Computed values

formula, space group, functional, electron effective mass [m_e]
RaTe2, I4/mcm, r²SCAN+rVV10, 0.42
Tl3SeBr, "C2/m, No. 12", r²SCAN+rVV10, 0.45
K2SrThTe4, "P2/m, No. 10", r²SCAN+rVV10, 0.76
C9H6Br3N, "P-1, No. 2", r²SCAN+rVV10, 5.70
FrRbNaSb, "P-3m1, No. 164", r²SCAN+rVV10, 0.16
Cs2Ag2HgCl6, "R-3m, No. 166", r²SCAN+rVV10, 0.26
MgHgSe2, "P3m1, No. 156", r²SCAN+rVV10, 0.10
Rb3TiOF5, "I4mm, No. 107", r²SCAN, 20.00
BaHoFe2O5, Pmma, r²SCAN+U, 1.20
Ac(OH)2Br, "P2_1/m, No. 11", r²SCAN, 0.34
Pb2Se5, "P1, No. 1", r²SCAN+rVV10, 0.32
Cu2TeBr6, "R-3, No. 148", r²SCAN+rVV10, 0.87
Hf15SiO32, "P1, No. 1", r²SCAN, 2.70
PtC10N2H8Cl4, "P-1, No. 2", r²SCAN+rVV10, 2.20
C12H18O4, "Cc, No. 9", r²SCAN+rVV10, 19.00
Sr2HfVO6, C2/m, r²SCAN+U, 1.20
Mn5CrO12, C2/m, r²SCAN+U+rVV10, 4.20
Zn3MnSe4, "P-43m, No. 215", r²SCAN, 0.18
TlYMnSe3, "Cmcm, No. 63", r²SCAN+rVV10, 2.50
RbInPaCl6, "P-31c, No. 163", r²SCAN+rVV10, 16.00
Rb4GeTcS6, P1, r²SCAN+rVV10, 9.90
Mg3PN, "P2_1/m, No. 11", r²SCAN, 0.28
LiNbFeSi, "F-43m, No. 216", r²SCAN, 0.36
Ce2PuSb2N2, C2/m, r²SCAN, 8.90
RbCuMnS2, "I-4m2, No. 119", r²SCAN, 0.91
Cr(NH3)4ICl2, C2/m, r²SCAN+U+rVV10, 19.00
xenotime ErPO4, -, r²SCAN, 1.20
Ruddlesden-Popper K3Mn2F7, -, r²SCAN+U, 0.55
LiLa(CN2)2, "P2_1/m, No. 11", r²SCAN, 3.30
KCuFe(PO4)2, P21/c, r²SCAN+U, 36.00
PrYCu2O2S2, P4mm, r²SCAN, 0.41
AgBi2InSe5, Cmc21, r²SCAN+rVV10, 0.41